Q: What does DFT (r2SCAN) give for an O atom (bonded to 1 In and 3 Zn; 3.11 Å from the defect) at interstitial H (charge -1; as H on metal; nearest metals In at 1.9 Å, Ga at 2.0 Å, Zn at 2.6 Å, Ga at 3.1 Å and Zn at 3.4 Å) in InGaZnO4 in the amorphous phase (remark: not checked against measurements; a learned potential made the glass; usually not the lowest form at this charge; without the cell's charged background, about 0.2 eV higher per unit of positive charge; with the core hole its sign may differ)?
A: The O 1s binding energy shift in the initial-state approximation, relative to the O mean in the pristine film is -0.09 eV and the initial-state chemical shift of the O 1s XPS binding energy from the same atom's defect-free value is 0.01 eV.